Simulation summary

BiTeI (bismuth telluride iodide), 2D form, +1.5% biaxial strain in its plane
functional: GGA-PBE
remark: without LO-TO splitting
highest optical phonon frequency at Γ: 141 cm-1

tetragonal BTO in P4mm, #99, +2.4% biaxial strain in the (100) plane, other dimensions held
functional: GGA-PBEsol
energy relative to the unstrained structure: 12.80 meV atom⁻¹
average of the two in-plane principal stresses (tension taken as positive): 6.226 GPa